## Ir (Fm-3m), V on Ir's site at the intrinsic stacking fault on (111)
DFT (r2SCAN) results
remark: this method missed its lab check
change in fault energy per 1% of sites, estimated for a dilute random solid solution: -22.9 mJ/m²